DFT results

* amorphous SiO2 with one OH group to six Si (modelled as Si36O75H6), one N2 molecule, at one cell's lowest site, centred 3.01 Å from the nearest atom of the undisturbed glass, closest contact N to O 3.02 Å: r2SCAN on r2SCAN+rVV10 geometries (remark: not checked against measurements; the glass is a bond-switching model) energy of solution from the gas phase (negative if energetically favourable) -0.02 eV
* a-In–Ga–Zn–O with cation ratio In:Ga:Zn = 2:3:1, O atom (bonded to 2 Ga and 1 Zn at 1.84 to 1.87 Å), defect-free, quenched sample 2: r2SCAN with semicore states (remark: such values missed their lab check; a learned potential made the glass) ¹⁷O NMR quadrupolar coupling parameter C_Q 5.59 MHz
* a-In–Ga–Zn–O with cation ratio In:Ga:Zn = 4:1:1, In atom (neighbours O at 2.04, 2.07, 2.12, 2.17 and 2.18 Å; nearest metal Zn at 2.98 Å; 2.54 Å from the defect) at interstitial H (charge +1; as a hydroxyl; nearest metals Ga at 2.5 Å, In at 2.5 Å, In at 2.5 Å, Zn at 2.7 Å and In at 3.3 Å): r2SCAN (remark: such values missed their lab check, which had only other elements; a learned potential made the glass) ¹¹⁵In nuclear quadrupole coupling constant (C_Q) -79 MHz, EFG asymmetry parameter η 0.67
* neutral Cs atom interacting with a neutral Pt atom in vacuum, lowest electronic state found, relative to the separate atoms: scalar-relativistic Hartree-Fock (remark: not checked against measurements; lacks spin-orbit coupling, which matters here) interaction potential at an internuclear distance of 2 Å 3.358 eV, interaction potential at an internuclear distance of 2.2 Å 1.079 eV, interaction potential at an internuclear distance of 2.4 Å 0.317 eV
* diamond cubic Si in Fd-3m, interstitial Cr adjacent to substitutional B (Cr$_\text{i}$–B$_\text{Si}$), charge +1, spin 2, about Cs symmetry, nucleus: Si with 4 Si at 2.35 to 2.45 Å and 1 Cr at 2.50 Å, 2.5 Å from the atom with the most spin: PBEsol on HSE06 geometries Voronoi atomic spin population ρ 0.118 electrons
* Cr(CO)$_6$ adsorbed on the clean Cu(111) surface, coverage 1.14 per nm², reacted: split into CrC5O5 (on Cu) and CO (on Cu), 1 Cr-C bond opened: vdW-DF2 (remark: the same calculation in r2SCAN+rVV10 missed its lab check; other products may be lower) reactive adsorption energy E$_{ads}$ vs. gas-phase adsorbate (more negative = stronger binding) -0.09 eV
* Zn and Nb co-doped wurtzite GaN (4.17% and 2.08% of cation sites, respectively), stress-free, one quasi-random Ga45Zn2NbN48 cell, lowest unconstrained path found for polarization reversal in 48 formula units: r2SCAN+rVV10 transition-state volume per cation 23.36 Å3, axial ratio c/a at the transition state 1.647, calculated band gap (at the transition state) 2.05 eV
* one added water molecule (whole or as two hydroxyls) in amorphous In-Zn oxide (In:Zn = 2:1), at a site beside a void where it rests at charge 0 as two hydroxyls, with O bonded to In at 2.20 Å, In at 2.31 Å, In at 2.40 Å, and O bonded to Zn at 2.02 Å, In at 2.26 Å, Fermi level at the conduction band minimum, against water vapour: HSE06 (remark: a learned potential made the glass; not checked against measurements, and a related check on crystals missed; without dispersion; one site in one model) defect formation energy E^f[X^q] for q = 0 -1.22 eV
* the gas-phase dissociation PbBr2⁻ → PbBr⁻ + Br: ωB97M-V//ωB97X-D3(BJ) (remark: not checked against measurements) D(0 K) 3.42 eV
* substrate-free MoS$_2$ monolayer with sulfur vacancies on 1/16 of its top-face S sites and adsorbed N$_2$, coverage 0.72 per nm², intact: ωB97M-V//r2SCAN+rVV10 (remark: not checked against measurements) adsorption energy (negative if bound) -0.17 eV
* a-HfO$_2$ (6.7 OH/nm²), reaction O-H* + HfCp(NMe2)3 → O-Hf(C5H5)(NMe2)2* + HNMe2 (HfCp(NMe2)3 = (cyclopentadienyl)tris(dimethylamido)hafnium) at a full inhibitor layer of butanethiol (bound by BuSH + OH* → C4H9S* + H2O; 3.3 per nm²), 1.19 nm² cell, gas at 10 Pa: transition-state theory on rev-vdW-DF2//r2SCAN+rVV10 (remark: not checked against measurements; one patch of a glass that a learned potential made; with estimated vibrations) log10 of the net rate per site in s⁻¹ at 150 °C, ignoring competing reactions -13.5, log10 of the net rate per site in s⁻¹ at 250 °C, ignoring competing reactions -12.4, log10 of the net rate per site in s⁻¹ at 350 °C, ignoring competing reactions -11.5
* Gd-doped polar orthorhombic Hf$_{0.5}$Zr$_{0.5}$O$_2$ (Pca2₁) with Gd on 6.25% of cation sites and charge-compensating vacancies on 1.56% of O sites, (111) film at -3% biaxial strain, one quasi-random Hf15Zr15Gd2O63 cell, uniform polarization reversal through the tetragonal structure: HSE06 on r2SCAN+rVV10 geometries (remark: not checked against measurements) ferroelectric switching barrier 33.4 meV per formula unit
* (1,5-cyclooctadiene)dimethylplatinum adsorbed on α-cristobalite SiO2(101) with 4.9 single silanols per nm², coverage 0.61 per nm², intact: ωB97M-V//r2SCAN+rVV10 (remark: the same calculation in r2SCAN+rVV10 missed its lab check) adsorption energy (negative if bound) -0.97 eV
* reaction AlH(Me-amd)* → Al(Me-amd)* + H* on Al/Ir-terminated IrAl(110), Me-amd: N,N'-dimethylacetamidinate: harmonic transition-state theory on rev-vdW-DF2 (remark: this method missed its lab check on barriers; a bond is so stretched that an adsorbate may be little more than its pieces) log10(k$_f$/s⁻¹) at 200 °C 11.7, log10(k$_f$/s⁻¹) at 300 °C 12.0, log10(k$_f$/s⁻¹) at 400 °C 12.2
* amorphous In-Ga-Zn oxide (In:Ga:Zn = 3:1:1), O atom (bonded to 3 In and 1 Ga; 2.88 Å from the defect) at interstitial H (charge +1; as a hydroxyl; nearest metals In at 2.4 Å, In at 2.8 Å, Zn at 2.8 Å, In at 2.8 Å and In at 2.9 Å): LAK on r2SCAN geometries (remark: such values missed their lab check; a learned potential made the glass; the sign means little, as η is near 1) ¹⁷O NMR quadrupolar coupling parameter C_Q 2.40 MHz
* an isolated pair of neutral Be and Ge atoms, lowest electronic state found, relative to the separate atoms: scalar-relativistic LDA (remark: not checked against measurements) interaction potential at an internuclear distance of 1.4 Å 4.564 eV, interaction potential at an internuclear distance of 1.5 Å 2.139 eV, interaction potential at an internuclear distance of 1.6 Å 0.466 eV, interaction potential at an internuclear distance of 1.8 Å -1.366 eV, interaction potential at an internuclear distance of 2 Å -2.008 eV